Nb on Si's site in 4H-SiC [P63mc] (4H polytype, charge 0, spin 1/2, on the quasi-cubic site of Si, about C1 symmetry, nucleus: Si with 4 C at 1.86 to 1.91 Å, 3.03 Å from the atom with the most spin) was studied in DD-PBE0 on HSE06 geometries (remark: not fully relaxed; the isotropic part lacks core polarization), where its ²⁹Si isotropic hyperfine coupling constant equals -61.3 MHz and its ²⁹Si anisotropic HFCC A_aniso (A∥ = A_iso + 2A_aniso) equals -1.66 MHz.